Simulation summary

Crystal	Symmetry	System	Functional	Remark	Conductance in the ballistic limit (Fermi energy shifted by -0.2 eV) [G₀]	Conductance in the ballistic limit (Fermi energy shifted by -0.1 eV) [G₀]	Conductance in the ballistic limit (Fermi energy shifted by +0.1 eV) [G₀]	Conductance in the ballistic limit (Fermi energy shifted by +0.2 eV) [G₀]
WSi2	I4/mmm	free-standing 1.65 nm diameter [110] nanowire, 72 atoms per repeat, as W24Si48, 300 K, current along the wire	RPBE on rescaled r2SCAN geometries	not checked against measurements; functionals differ widely on its moments; its moments gain little, and may vanish with more k-points; the k-mesh may miscount a channel	7.05	5.02	5.73	6.13
osmium	P63/mmc, hexagonal	freestanding nanowire (growth direction [2-1-10], diameter 0.81 nm), 10 atoms per unit cell, T = 300 K, transport along the wire axis	RPBE on rescaled r2SCAN geometries	not checked against measurements; functionals differ widely on its moments; its moments gain little, and may vanish with more k-points	8.44	8.90	11.0	11.4
Ta	Im-3m	free-standing 0.44 nm diameter [110] nanowire, 4 atoms per repeat, 300 K, current along the wire	RPBE on rescaled r2SCAN geometries	not checked against measurements; run without spin, though it may be magnetic	3.91	3.99	3.79	3.93